Simulation summary

CaSrSb [I4/mmm, #139] by r2SCAN+rVV10 -> elastic constant (C11) 67.0 GPa, elastic constant (C12) 21.1 GPa, elastic constant (C13) 16.1 GPa, elastic constant (C33) 89.1 GPa, elastic constant (C44) 25.5 GPa, elastic constant (C66) 36.1 GPa
NbTlOCl4 [C2, #5] by r2SCAN+rVV10 -> field gradient Vzz (O) -1.77 ×10²¹ V/m², field gradient's asymmetry (O) 0.23, quadrupole coupling size (O) 1.09 MHz, highest NQR line (O) 0.325 MHz
Al3Au2PdHf3 [P-62m, #189] by r²SCAN -> mean interband ε2 from 800 to 2500 nm 31
ZnPd9V2 [P4/mmm, #123] by r²SCAN (remark: metallic, and in good metals electrons carry most of the heat) -> bulk over shear modulus 2.68, longitudinal sound speed 5.00 km/s, transverse sound speed 2.50 km/s, mean sound speed 2.80 km/s, Debye temperature 342 K, minimum lattice thermal conductivity 0.93 W/(m K)
CuPd3Ca3 [Cmcm, #63] by r²SCAN -> colour CIELAB (L*) 77, colour CIELAB (a*) 0.00, colour CIELAB (b*) 9, colour CIELAB (C*) 9
CoTi2O10P2 [P2_1/c, #14] by r2SCAN+U -> field gradient Vzz (Co) 9.00 ×10²¹ V/m², field gradient's asymmetry (Co) 0.90, quadrupole coupling size (Co) 91.4 MHz, highest NQR line (Co) 17.9 MHz, field gradient Vzz (Ti) -5.57 ×10²¹ V/m², field gradient's asymmetry (Ti) 0.42
C6H6CdN4 [P-1, #2] by HSE -> theoretical least direct gap 5.65 eV, theoretical band gap with spin-orbit coupling 5.65 eV
CsCl-type HgMn by r²SCAN -> mean Bader charge (Mn) 0.80 e, mean Bader charge (Hg) -0.80 e
CuAu-I ordered In0.5Ga0.5As [P-4m2, #115] by r2SCAN+rVV10 -> mean Bader basin volume (In) 22.8 Å³, mean Bader basin volume (Ga) 17.1 Å³, mean Bader basin volume (As) 30.5 Å³
BaTaO3 [Pm-3m] by r²SCAN -> permittivity at 633 nm (ε1) -0.76, permittivity at 633 nm (ε2) 0.45
Co5CuO8 [R-3m, #166] by r2SCAN+U -> electron mass (in the ab plane) 1.9 m_e, electron mass (along c) 7.4 m_e
YCe3Rb3S8 [R-3m, #166] by r2SCAN+rVV10 -> volume 30.2 Å³/atom
ZnGeSe2 [P3m1, #156] by r2SCAN+rVV10 -> field gradient Vzz (Zn) 1.96 ×10²¹ V/m², field gradient's asymmetry (Zn) 0.00, quadrupole coupling size (Zn) 5.77 MHz, highest NQR line (Zn) 1.73 MHz, field gradient Vzz (Ge) -2.64 ×10²¹ V/m², field gradient's asymmetry (Ge) 0.00
Rh2SrO4 [Pmmn, #59] by r²SCAN -> nearest neighbours (Rh–O) 2.04 Å, nearest neighbours (Sr–O) 2.43 Å
Cd3PI2Br [Pm, #6] by HSE -> theoretical band gap 2.19 eV
MgGa2 [P63/mmc] by r²SCAN (remark: metallic, and in good metals electrons carry most of the heat) -> bulk over shear modulus 3.78, longitudinal sound speed 4.10 km/s, transverse sound speed 1.81 km/s, mean sound speed 2.05 km/s, Debye temperature 231 K, minimum lattice thermal conductivity 0.62 W/(m K)
Au2Ni3Nb [Cmmm, #65] by r²SCAN -> plasma frequency 3.28 eV, rms Fermi velocity 3.09 ×10⁵ m/s, resistivity times mean free path 17.8 ×10⁻¹⁶ Ω m², lowest plasma frequency 2.63 eV, highest plasma frequency 3.69 eV, resistivity times mean free path along best axis 10.3 ×10⁻¹⁶ Ω m²
V4C3S [P6_3/mmc, #194] by r²SCAN -> mean Bader charge (V) 1.53 e, mean Bader charge (C) -1.67 e, mean Bader charge (S) -1.11 e
C11H6ClO3P [P-1, #2] by r2SCAN+rVV10 -> distance to the next valence band 0.00 eV
MgIn2 [Immm] by r²SCAN -> formation energy -0.08 eV/atom
Cs2AgPuBr6 [P-3m1] by r2SCAN+rVV10 -> formation energy -1.73 eV/atom
Al2ZnMg3Y3 [P-62m, #189] by r²SCAN -> permittivity at 633 nm (ε1) -7.8, permittivity at 633 nm (ε2) 28
LaRhP [I41md] by r²SCAN -> elastic constant (C11) 169 GPa, elastic constant (C12) 91.1 GPa, elastic constant (C13) 101 GPa, elastic constant (C33) 201 GPa, elastic constant (C44) 36.7 GPa, elastic constant (C66) 43.9 GPa
UBa2KO5 [Immm, #71] by r2SCAN+U shifted to the HSE06 gap -> refractive index at 589 nm (along a) 1.90, refractive index at 589 nm (along b) 1.90, refractive index at 589 nm (along c) 1.98